[HSE] Y2S2Se (Immm), (010) face, d_slab = 10.7 Å: calculated direct gap Eg,dir = 3.092 eV
[HISS] AgCu5 (Amm2), (010) surface, 5.3 Å film: calculated energy band gap = 0.00 eV
[HSE] K2TlAgH4 (Imm2): hole effective mass mh* harmonically averaged over directions = 0.440 m0, median of the energy distribution of optical transitions = 4.376 eV
[HSE03+SOC] Nb4Ru (C2/m): density of states within about 0.2 eV of the Fermi energy = 0.638 states/eV per atom
[DFT-LDA] LiAg3Ru2O6 (C2/m), (010) face, d_slab = 8.9 Å: net magnetic moment μ = 0.16 μB per atom
[HSE] InGa3PAs3 (R3m), Pb substituting for In, 1 in 4 (remark: doubtful: it includes the strain energy of another functional's geometry): substitutional energy = 1.84 eV
[GGA-PBEsol] PdNi3 (R-3m), (11-20) face, d_slab = 3.9 Å: net magnetic moment μ = 0.66 μB per atom
[r²SCAN+SOC] Zr5In3 (Cmmm), Mg substituting for In (Mg_In) (next to 4 In and 8 Zr), Mg doping level: 16.7%: density of states within about 0.4 eV of the Fermi energy = 0.872 states/eV per atom